Computed values

Task: estimate the PBEsol result for ordered Ga<sub>0.125</sub>Al<sub>0.875</sub>As (C2/m, #12) (-1.5% uniaxial strain along [100]).
Answer: volume 18.1 Å³ per atom

Q: What does PBE+D3 give for ordered Cd<sub>0.5</sub>Hg<sub>0.5</sub>S<sub>0.75</sub>Te<sub>0.25</sub> (P3m1, #156)?
A: The lowest optical phonon at the zone centre (negative if imaginary) is 18.32 cm⁻¹.

Q: What does PET-MAD-S 1.6 (machine-learned potential) give for In2AlP3 (Imm2)?
A: The volume is 23.8 Å³ per atom.

Q: What does GFN1-xTB (tight binding) give for Si5GeN8 (Pm) (-1.6% biaxial strain in the (100) plane)?
A: The volume is 11.4 Å³ per atom.

Q: What does PBEsol give for ZnSnAs2 (I-42d) (on the lattice of ZnSnSb2)?
A: The mean distance to the nearest neighbour is 2.693 Å and the mean distance from the As site to its 4 nearest neighbours is 2.724 Å.

Task: estimate the MACE-MPA-0 (machine-learned potential) result for Al<sub>2</sub>InAs<sub>2</sub>Sb (Imm2, #44) (-3% uniaxial strain along [001], other dimensions held).
Answer: energy relative to the unstrained cell 6.607 meV/atom and uniaxial stress, positive in tension -2.618 GPa

Q: What does r2SCAN give for PdNiSi2 (Pmm2) (-1.5% uniaxial strain along [001])?
A: The density of states within about 0.4 eV of the Fermi level is 0.255 states/eV per atom.

Task: estimate the PBE result for Hf2ZrNb2N5 (I4mm) (+1.6% biaxial strain in the (100) plane).
Answer: lattice constant c 22.97 Å, density 10.03 g/cm³, mean distance to the nearest neighbour 2.247 Å, shortest distance from N to its first shell of neighbours 2.230 Å, longest distance from N to its first shell of neighbours 2.396 Å and strain normal to the (100) plane -1.107 %

Q: What does PBE give for ordered W<sub>0.5</sub>Mo<sub>0.5</sub>O<sub>3</sub> (Cmm2, #35) (-1% uniaxial strain along [100])?
A: The lattice constant a is 10.70 Å, the lattice constant b is 10.84 Å, the lattice constant c is 3.968 Å, the density is 5.425 g/cm³, the mean distance to the nearest neighbour is 1.783 Å and the shortest distance from O to its first shell of neighbours is 1.731 Å.

Task: estimate the PET-OMAD-S (machine-learned potential) result for ordered Sn<sub>0.25</sub>Si<sub>0.75</sub>O<sub>2</sub> (P3, #143) (-1.5% biaxial strain in the (0001) plane).
Answer: energy relative to the unstrained cell 1.206 meV/atom and mean in-plane stress, positive in tension -0.797 GPa

Task: estimate the PBE result for a free-standing 2D crystal of WSSe (remark: doubtful).
Answer: ionization potential 5.47 eV

Task: estimate the GW (G₀W₀@PBE) result for GaBN<sub>2</sub> (Pmm2, #25).
Answer: calculated band gap 3.74 eV